Calculated properties

We ran DFT-r2SCAN on cleavage along the (110) plane of zinc monoselenide (F-43m, #216) (cut between atomic planes 2.00 Å apart, with Zn and Se outermost on both sides) (remark: not checked against measurements) and found that its relaxed cleavage energy (sum over both faces, 1×1 cell) is 0.848 J/m^2, its unrelaxed work of separation (both surfaces combined) is 1.592 J/m^2, its σ_max of the rigid traction–separation curve is 11.2 GPa, its crack opening at the maximum of the traction–separation curve is 0.6 angstrom and its rigid W_sep per broken bond is 1.13 eV.
We ran RPBE-D3//r2SCAN+rVV10 on CH2 adsorbed on β-Si3N4(0001) with 6.0 NH2 and 6.0 NH per nm² (coverage 0.67 per nm², intact) (remark: not checked against measurements; at best metastable, as a reacted form is lower in r2SCAN+rVV10) and found that its E_ad (negative values indicate attraction to the surface) is -1.79 eV.
We ran ωB97M-V//ωB97X-D3(BJ) on the gas-phase dissociative electron attachment e⁻ + AuMe → Au⁻ + CH3 (remark: not checked against measurements) and found that its thermochemical threshold at 0 K is 0.64 eV.
We ran transition-state theory on rev-vdW-DF2//r2SCAN+rVV10 on the reaction [C11H19O2]* + HfCp(NMe2)3 → NMe2* + [C11H19O2]Hf(C5H5)(NMe2)2* (HfCp(NMe2)3 = (cyclopentadienyl)tris(dimethylamido)hafnium) at a full inhibitor layer of 2,2,6,6-tetramethyl-3,5-heptanedione (enol) (bound by Hthd + OH* → C11H19O2* + H2O; 1.7 per nm²), less one molecule per cell, on amorphous HfO2 with 6.7 OH per nm² (1.19 nm² cell, gas at 10 Pa) (remark: not checked against measurements; a product has no bond to the surface, and might desorb; from a constrained structure, not a true saddle; one patch of a glass that a learned potential made; with estimated vibrations) and found that its log10(r_net / s⁻¹) per site at 150 °C, competing reactions neglected is -25.3, its log10(r_net / s⁻¹) per site at 250 °C, competing reactions neglected is -21.3 and its log10(r_net / s⁻¹) per site at 350 °C, competing reactions neglected is -18.6.
When HCN adsorbed on the Ir (211) facet is calculated with detailed balance with unit sticking on optB88-vdW//rev-vdW-DF2 (remark: the same calculation in rev-vdW-DF2 missed its lab check on binding energies), the common logarithm of the desorption rate coefficient k_des in s⁻¹ at 200 °C is -3.6, the common logarithm of the desorption rate coefficient k_des in s⁻¹ at 300 °C is -0.1 and the common logarithm of the desorption rate coefficient k_des in s⁻¹ at 400 °C is 2.3.
When Pca2₁ ZrO2 with 6.25% Tb on cation sites, compensated by vacancies on 1.56% of O sites (stress-free, one quasi-random Zr30Tb2O63 cell) is calculated with DFT-HSE06 (remark: not checked against measurements), the orientationally averaged ε_∞ is 4.61.
We ran HSE06 ΔSCF on r2SCAN geometries on an O atom (of a hydroxyl; neighbours In at 2.15 Å (which has 5 O), In at 2.22 Å (7 O); H at 0.980 Å; 0.98 Å from the defect) at interstitial H (charge -1; as a hydroxyl; nearest metals Zn at 2.4 Å, In at 2.7 Å, In at 2.8 Å, Ga at 2.9 Å and In at 3.1 Å) in amorphous In-Ga-Zn oxide (In:Ga:Zn = 2:2:1) (remark: a learned potential made the glass; metals trap two of the electrons, and in HSE06 such forms are almost never as stable as charge +1; without the cell's charged background, about 0.2 eV higher per unit of positive charge) and found that its O 1s core-level binding energy shift relative to the O average in the defect-free film is 0.46 eV.
We ran rev-vdW-DF2 on Zr3P (P4_2/n, #86) and found that its maximum phonon frequency without LO-TO splitting is 331 cm-1, its zero-point energy is 0.035 eV/atom and its phonon entropy at 298 K per mole of formula units is 121.5 J/(mol K).